r²SCAN gives rhombohedral sodium tantalum oxide (R3m) a total magnetic moment per atom of 0.00 μB/atom.
r²SCAN gives LaTcGeSi (Cmcm) (remark: the magnetic order is undecided) a total magnetic moment per atom of 0.00 μB/atom.
r²SCAN+rVV10 predicts that tetragonal BiThPo (P4/nmm) has a total magnetic moment per atom of 0.00 μB/atom.
r²SCAN gives monoclinic ZnBa$_{2}$TeO$_{6}$ (C2/m) a total magnetic moment per atom of 0.00 μB/atom.